Relaxed structures from a DFT study of SiH3CH3 adsorbed on Co/Si-terminated CoSi2(110)

They can include metastable forms and reference structures, such as a clean host or a free molecule. Learned potentials proposed many of the starting structures, and made any amorphous part.

A slab (CCo30H6Si61), relaxed in rev-vdW-DF2 with the first 54 atoms held:
98
Lattice="11.3475 0 0 -3.7825 10.6985 0 0 0 25" pbc="T T F"
Co 0 0 6
Si 6.935 0.446 6
Si 9.456 1.337 6
Co 5.043 1.783 6
Si 0.63 2.229 6
Si 3.152 3.12 6
Co -1.261 3.566 6
Si 5.674 4.012 6
Si 8.195 4.904 6
Co 3.783 5.349 6
Si -0.63 5.795 6
Si 1.891 6.687 6
Co -2.522 7.132 6
Si 4.413 7.578 6
Si 6.935 8.47 6
Co 2.522 8.915 6
Si -1.891 9.361 6
Si 0.63 10.253 6
Si 1.261 0.446 7.891
Co 8.195 0.892 7.891
Si 3.783 1.337 7.891
Si 6.304 2.229 7.891
Co 1.891 2.675 7.891
Si 8.826 3.12 7.891
Si 0 4.012 7.891
Co 6.935 4.458 7.891
Si 2.522 4.904 7.891
Si 5.043 5.795 7.891
Co 0.63 6.241 7.891
Si 7.565 6.687 7.891
Si -1.261 7.578 7.891
Co 5.674 8.024 7.891
Si 1.261 8.47 7.891
Si 3.782 9.361 7.891
Co -0.63 9.807 7.891
Si 6.304 10.253 7.891
Co 0 0 9.783
Si 6.935 0.446 9.783
Si 9.456 1.337 9.783
Co 5.043 1.783 9.783
Si 0.63 2.229 9.783
Si 3.152 3.12 9.783
Co -1.261 3.566 9.783
Si 5.674 4.012 9.783
Si 8.195 4.904 9.783
Co 3.783 5.349 9.783
Si -0.63 5.795 9.783
Si 1.891 6.687 9.783
Co -2.522 7.132 9.783
Si 4.413 7.578 9.783
Si 6.935 8.47 9.783
Co 2.522 8.915 9.783
Si -1.891 9.361 9.783
Si 0.63 10.253 9.783
Co 1.89 2.676 11.607
Co 0.632 6.239 11.609
Co -0.631 9.807 11.608
Si 1.264 0.449 11.693
Co 8.195 0.893 11.698
Si 3.781 1.338 11.695
Si 6.286 2.23 11.694
Si 8.839 3.131 11.692
Si -0.001 4.012 11.694
Co 6.934 4.458 11.672
Si 2.523 4.902 11.695
Si 5.03 5.785 11.693
Si 7.583 6.685 11.693
Si -1.26 7.578 11.694
Co 5.675 8.023 11.697
Si 1.257 8.467 11.69
Si 3.769 9.357 11.69
Si 6.319 10.256 11.691
Si 6.84 0.417 13.486
Si 9.547 1.371 13.483
Si 5.625 3.997 13.51
Si 8.243 4.918 13.511
Si 4.322 7.546 13.486
Si 7.027 8.495 13.485
Co 0.033 0.011 13.563
Co 5.013 1.783 13.567
Si 0.698 2.264 13.568
Si 3.078 3.094 13.564
Co -1.24 3.582 13.567
Co 3.761 5.333 13.566
Si -0.559 5.821 13.561
Si 1.825 6.655 13.569
Co -2.493 7.132 13.567
Co 2.488 8.904 13.557
Si -1.818 9.378 13.565
Si 0.559 10.232 13.569
H 0.193 0.067 16.106
H 8.481 0.283 16.328
H 5.492 8.705 16.346
Si 5.577 10.017 17.063
C 7.347 10.635 17.124
H -0.154 0.91 17.632
H -3.35 9.923 17.652
H 5.034 9.839 18.444

A slab (CCo30H6Si61), relaxed in rev-vdW-DF2 with the first 54 atoms held:
98
Lattice="11.3475 0 0 -3.7825 10.6985 0 0 0 25" pbc="T T F"
Co 0 0 6
Si 6.935 0.446 6
Si 9.456 1.337 6
Co 5.043 1.783 6
Si 0.63 2.229 6
Si 3.152 3.12 6
Co -1.261 3.566 6
Si 5.674 4.012 6
Si 8.195 4.904 6
Co 3.783 5.349 6
Si -0.63 5.795 6
Si 1.891 6.687 6
Co -2.522 7.132 6
Si 4.413 7.578 6
Si 6.935 8.47 6
Co 2.522 8.915 6
Si -1.891 9.361 6
Si 0.63 10.253 6
Si 1.261 0.446 7.891
Co 8.195 0.892 7.891
Si 3.783 1.337 7.891
Si 6.304 2.229 7.891
Co 1.891 2.675 7.891
Si 8.826 3.12 7.891
Si 0 4.012 7.891
Co 6.935 4.458 7.891
Si 2.522 4.904 7.891
Si 5.043 5.795 7.891
Co 0.63 6.241 7.891
Si 7.565 6.687 7.891
Si -1.261 7.578 7.891
Co 5.674 8.024 7.891
Si 1.261 8.47 7.891
Si 3.782 9.361 7.891
Co -0.63 9.807 7.891
Si 6.304 10.253 7.891
Co 0 0 9.783
Si 6.935 0.446 9.783
Si 9.456 1.337 9.783
Co 5.043 1.783 9.783
Si 0.63 2.229 9.783
Si 3.152 3.12 9.783
Co -1.261 3.566 9.783
Si 5.674 4.012 9.783
Si 8.195 4.904 9.783
Co 3.783 5.349 9.783
Si -0.63 5.795 9.783
Si 1.891 6.687 9.783
Co -2.522 7.132 9.783
Si 4.413 7.578 9.783
Si 6.935 8.47 9.783
Co 2.522 8.915 9.783
Si -1.891 9.361 9.783
Si 0.63 10.253 9.783
Co 1.891 2.662 11.613
Co 0.654 6.243 11.611
Co -0.646 9.815 11.623
Si 1.248 0.445 11.697
Si 3.782 1.337 11.708
Si 6.285 2.231 11.697
Si 8.82 3.152 11.664
Si 0.018 4.018 11.659
Co 6.912 4.462 11.658
Si 2.534 4.887 11.701
Si 5.022 5.798 11.702
Si 7.58 6.678 11.677
Si -1.25 7.561 11.661
Co 5.68 8.039 11.699
Si 1.252 8.477 11.691
Si 3.767 9.351 11.696
Si 6.335 10.255 11.698
Co 8.217 0.895 11.754
Si 6.801 0.405 13.452
Si 9.572 1.401 13.512
Co -1.222 3.604 13.502
Si 5.646 3.994 13.512
Si 8.242 4.91 13.503
Si -0.585 5.819 13.528
Co -2.49 7.129 13.543
Si 4.351 7.548 13.511
Si 7.028 8.457 13.498
Co 5.001 1.782 13.579
Si 0.675 2.293 13.581
Si 3.054 3.089 13.587
Co 3.765 5.325 13.578
Si 1.838 6.651 13.554
Co 2.485 8.893 13.564
Si -1.797 9.322 13.57
Si 0.552 10.212 13.585
Co -3.733 10.682 13.666
H -2.477 10.503 14.635
H 8.931 1.096 15.1
Si 10.159 0.035 15.54
H 5.415 9.667 15.973
H -0.088 1.903 16.755
C 10.843 0.928 17.045
H 0.315 0.326 17.467
H 10.075 1.07 17.817

A slab (CCo30H6Si61), relaxed in rev-vdW-DF2 with the first 54 atoms held:
98
Lattice="11.3475 0 0 -3.7825 10.6985 0 0 0 25" pbc="T T F"
Co 0 0 6
Si 6.935 0.446 6
Si 9.456 1.337 6
Co 5.043 1.783 6
Si 0.63 2.229 6
Si 3.152 3.12 6
Co -1.261 3.566 6
Si 5.674 4.012 6
Si 8.195 4.904 6
Co 3.783 5.349 6
Si -0.63 5.795 6
Si 1.891 6.687 6
Co -2.522 7.132 6
Si 4.413 7.578 6
Si 6.935 8.47 6
Co 2.522 8.915 6
Si -1.891 9.361 6
Si 0.63 10.253 6
Si 1.261 0.446 7.891
Co 8.195 0.892 7.891
Si 3.783 1.337 7.891
Si 6.304 2.229 7.891
Co 1.891 2.675 7.891
Si 8.826 3.12 7.891
Si 0 4.012 7.891
Co 6.935 4.458 7.891
Si 2.522 4.904 7.891
Si 5.043 5.795 7.891
Co 0.63 6.241 7.891
Si 7.565 6.687 7.891
Si -1.261 7.578 7.891
Co 5.674 8.024 7.891
Si 1.261 8.47 7.891
Si 3.782 9.361 7.891
Co -0.63 9.807 7.891
Si 6.304 10.253 7.891
Co 0 0 9.783
Si 6.935 0.446 9.783
Si 9.456 1.337 9.783
Co 5.043 1.783 9.783
Si 0.63 2.229 9.783
Si 3.152 3.12 9.783
Co -1.261 3.566 9.783
Si 5.674 4.012 9.783
Si 8.195 4.904 9.783
Co 3.783 5.349 9.783
Si -0.63 5.795 9.783
Si 1.891 6.687 9.783
Co -2.522 7.132 9.783
Si 4.413 7.578 9.783
Si 6.935 8.47 9.783
Co 2.522 8.915 9.783
Si -1.891 9.361 9.783
Si 0.63 10.253 9.783
Co 8.195 0.892 11.608
Co 6.933 4.459 11.607
Co 5.675 8.022 11.609
Si 1.247 0.442 11.69
Si 3.797 1.341 11.691
Si 6.307 2.232 11.693
Co 1.891 2.676 11.698
Si 8.824 3.121 11.695
Si -0.018 4.013 11.694
Si 2.534 4.914 11.692
Si 5.042 5.795 11.694
Co 0.63 6.241 11.673
Si 7.566 6.685 11.695
Si -1.274 7.569 11.693
Si 1.279 8.468 11.693
Si 3.784 9.361 11.694
Co -0.629 9.806 11.697
Si 6.3 10.25 11.69
Si 0.536 2.2 13.486
Si 3.242 3.154 13.483
Si -0.679 5.78 13.51
Si 1.94 6.701 13.51
Si -1.983 9.329 13.486
Si 0.722 10.278 13.485
Si 7.008 0.463 13.565
Si 9.385 1.317 13.569
Co 5.076 1.794 13.563
Co 10.057 3.566 13.567
Si 5.742 4.047 13.568
Si 8.121 4.877 13.564
Co 3.804 5.366 13.567
Co 8.805 7.116 13.566
Si 4.485 7.604 13.561
Si 6.869 8.438 13.569
Co 2.551 8.915 13.567
Co 7.532 10.687 13.556
H 5.234 1.856 16.108
H 2.174 2.059 16.335
H -0.805 10.483 16.35
Si 3.057 1.096 17.067
C 4.825 1.721 17.125
H 4.886 2.694 17.635
H 5.48 1.011 17.652
H 2.518 0.915 18.448

A slab (CCo30H6Si61), relaxed in rev-vdW-DF2 with the first 54 atoms held:
98
Lattice="11.3475 0 0 -3.7825 10.6985 0 0 0 25" pbc="T T F"
Co 0 0 6
Si 6.935 0.446 6
Si 9.456 1.337 6
Co 5.043 1.783 6
Si 0.63 2.229 6
Si 3.152 3.12 6
Co -1.261 3.566 6
Si 5.674 4.012 6
Si 8.195 4.904 6
Co 3.783 5.349 6
Si -0.63 5.795 6
Si 1.891 6.687 6
Co -2.522 7.132 6
Si 4.413 7.578 6
Si 6.935 8.47 6
Co 2.522 8.915 6
Si -1.891 9.361 6
Si 0.63 10.253 6
Si 1.261 0.446 7.891
Co 8.195 0.892 7.891
Si 3.783 1.337 7.891
Si 6.304 2.229 7.891
Co 1.891 2.675 7.891
Si 8.826 3.12 7.891
Si 0 4.012 7.891
Co 6.935 4.458 7.891
Si 2.522 4.904 7.891
Si 5.043 5.795 7.891
Co 0.63 6.241 7.891
Si 7.565 6.687 7.891
Si -1.261 7.578 7.891
Co 5.674 8.024 7.891
Si 1.261 8.47 7.891
Si 3.782 9.361 7.891
Co -0.63 9.807 7.891
Si 6.304 10.253 7.891
Co 0 0 9.783
Si 6.935 0.446 9.783
Si 9.456 1.337 9.783
Co 5.043 1.783 9.783
Si 0.63 2.229 9.783
Si 3.152 3.12 9.783
Co -1.261 3.566 9.783
Si 5.674 4.012 9.783
Si 8.195 4.904 9.783
Co 3.783 5.349 9.783
Si -0.63 5.795 9.783
Si 1.891 6.687 9.783
Co -2.522 7.132 9.783
Si 4.413 7.578 9.783
Si 6.935 8.47 9.783
Co 2.522 8.915 9.783
Si -1.891 9.361 9.783
Si 0.63 10.253 9.783
Co 8.21 0.883 11.623
Co 6.911 4.455 11.611
Co 5.674 8.036 11.613
Si 1.23 0.444 11.697
Si 3.798 1.347 11.696
Si 6.313 2.221 11.691
Co 1.886 2.659 11.698
Si 8.815 3.137 11.661
Si -0.015 4.02 11.677
Si 2.543 4.9 11.702
Si 5.031 5.811 11.701
Co 0.653 6.236 11.658
Si 7.547 6.68 11.659
Si -1.255 7.547 11.664
Si 1.28 8.467 11.697
Si 3.783 9.361 11.708
Si 6.317 10.253 11.697
Co -0.651 9.803 11.754
Si 0.537 2.241 13.498
Si 3.213 3.15 13.511
Co 10.055 3.569 13.542
Si 8.15 4.879 13.528
Si -0.679 5.788 13.502
Si 1.92 6.704 13.511
Co 8.786 7.094 13.501
Si -2.009 9.297 13.511
Si 0.764 10.294 13.452
Si 7.013 0.487 13.585
Si 9.362 1.376 13.57
Co 5.08 1.805 13.565
Si 5.727 4.048 13.554
Co 3.8 5.373 13.578
Si 4.511 7.609 13.587
Si 6.89 8.406 13.581
Co 2.564 8.917 13.58
Co 11.299 0.016 13.665
H 10.04 0.191 14.633
H -1.367 9.6 15.099
Si -2.59 10.668 15.538
H 2.162 1.033 15.962
H 7.639 8.82 16.771
C -3.276 9.791 17.052
H 7.265 10.408 17.479
H -2.503 9.643 17.819

A slab (CCo30H6Si61), relaxed in rev-vdW-DF2 with the first 54 atoms held:
98
Lattice="11.3475 0 0 -3.7825 10.6985 0 0 0 25" pbc="T T F"
Co 0 0 6
Si 6.935 0.446 6
Si 9.456 1.337 6
Co 5.043 1.783 6
Si 0.63 2.229 6
Si 3.152 3.12 6
Co -1.261 3.566 6
Si 5.674 4.012 6
Si 8.195 4.904 6
Co 3.783 5.349 6
Si -0.63 5.795 6
Si 1.891 6.687 6
Co -2.522 7.132 6
Si 4.413 7.578 6
Si 6.935 8.47 6
Co 2.522 8.915 6
Si -1.891 9.361 6
Si 0.63 10.253 6
Si 1.261 0.446 7.891
Co 8.195 0.892 7.891
Si 3.783 1.337 7.891
Si 6.304 2.229 7.891
Co 1.891 2.675 7.891
Si 8.826 3.12 7.891
Si 0 4.012 7.891
Co 6.935 4.458 7.891
Si 2.522 4.904 7.891
Si 5.043 5.795 7.891
Co 0.63 6.241 7.891
Si 7.565 6.687 7.891
Si -1.261 7.578 7.891
Co 5.674 8.024 7.891
Si 1.261 8.47 7.891
Si 3.782 9.361 7.891
Co -0.63 9.807 7.891
Si 6.304 10.253 7.891
Co 0 0 9.783
Si 6.935 0.446 9.783
Si 9.456 1.337 9.783
Co 5.043 1.783 9.783
Si 0.63 2.229 9.783
Si 3.152 3.12 9.783
Co -1.261 3.566 9.783
Si 5.674 4.012 9.783
Si 8.195 4.904 9.783
Co 3.783 5.349 9.783
Si -0.63 5.795 9.783
Si 1.891 6.687 9.783
Co -2.522 7.132 9.783
Si 4.413 7.578 9.783
Si 6.935 8.47 9.783
Co 2.522 8.915 9.783
Si -1.891 9.361 9.783
Si 0.63 10.253 9.783
Co 1.89 2.676 11.609
Co 0.632 6.24 11.607
Co -0.63 9.807 11.608
Si 1.265 0.449 11.69
Co 8.194 0.893 11.698
Si 3.782 1.338 11.694
Si 6.286 2.23 11.693
Si 8.839 3.13 11.693
Si -0.001 4.013 11.695
Co 6.935 4.458 11.672
Si 2.523 4.903 11.695
Si 5.03 5.785 11.693
Si 7.583 6.686 11.694
Si -1.26 7.578 11.695
Co 5.674 8.023 11.698
Si 1.258 8.467 11.693
Si 3.768 9.358 11.691
Si 6.318 10.257 11.69
Si 6.842 0.42 13.484
Si 9.549 1.37 13.486
Si 5.625 3.998 13.511
Si 8.244 4.918 13.51
Si 4.323 7.544 13.483
Si 7.029 8.498 13.486
Co 0.034 0.011 13.557
Co 5.014 1.783 13.567
Si 0.697 2.26 13.57
Si 3.08 3.095 13.561
Co -1.24 3.583 13.566
Co 3.761 5.333 13.567
Si -0.556 5.821 13.564
Si 1.823 6.651 13.568
Co -2.492 7.133 13.567
Co 2.489 8.904 13.564
Si -1.82 9.382 13.569
Si 0.557 10.235 13.565
H 2.342 8.846 16.113
H 8.382 0.218 16.344
H 5.402 8.642 16.335
C 2.752 8.983 17.129
Si 4.52 9.607 17.066
H 2.693 8.011 17.641
H 2.099 9.694 17.655
H 5.062 9.793 18.445
